Computed values

Task: estimate the PET-OMat-S (machine-learned potential) result for a B(i)^0 center in YFeIn5 (space group P4/mmm) (supercell size: 28 atoms, reference: pure elements).
Answer: E_form 1.7 eV

Q: What does PET-OMAD-S (machine-learned potential) give for Pb6Sn6S8TeSe3 (space group Cm)?
A: The shear sound speed (polycrystalline) is 1.901 km s⁻¹ and the Debye temperature derived from elastic moduli is 213.5 K.

Q: What does HSE give for the Mg3Y2Cu(10-10) surface (space group P63/mmc) (thickness t = 15.2 Å)?
A: The computed band gap is 0.0 eV.

Q: What does rSCAN give for AlIn2Ga3PAs5 (space group R3)?
A: The mean atomic volume is 24 Å^3/atom.

Task: estimate the rVV10 result for a two-dimensional structure of ZrTe2 (space group R-3m) (2L) (remark: doubtful).
Answer: electron work function 5.0 eV

Task: estimate the vdW-DF2 result for the (010) surface of TaO2 (space group P21/c) (9.6 Å film).
Answer: E_vac − E_CBM 4.6 eV

Task: estimate the GGA-PBEsol result for Mn4FeNi5 (space group C2/m).
Answer: a 11.90 Å, unit-cell edge length b 4.084 Å, lattice parameter c 4.950 Å, calculated density 8.109 g/cm³, mean NN distance 2.459 Å and angle between the a and c axes of the conventional cell 104.3 degrees

Task: estimate the r²SCAN result for Hf3Zr4Sc5Co2Bi4 (space group Amm2).
Answer: average distance from Sc to its 2 nearest neighbors 2.604 Å

Q: What does TPSS give for a V(Nb)^0 center (site 1 of 2) in TiNbN2 (space group P2/m) (simulation box of 24 atoms)?
A: The near-Fermi-level density of states (DOS, window half-width ≈ 0.4 eV) is 0.375 states/eV per atom.

Task: estimate the revTPSS result for a Te(Se)^0 center in ordered MoSSe0.5Te0.5 (space group R3m) (supercell size: 24 atoms, reference: pure elements) (remark: doubtful: it includes the strain energy of another functional's geometry).
Answer: E_form 0.6 eV

Q: What does PET-MAD-S 1.6 (machine-learned potential) give for Pb4Si4Ge3C5 (space group Imm2)?
A: The mean atomic volume is 19 Å^3/atom.

Task: estimate the HSE06+D3(BJ) result for a two-dimensional structure of TaMoSe4 (space group Cm) (1 layer thick).
Answer: computed smallest valence-to-conduction band gap at the same k-point 0.597 eV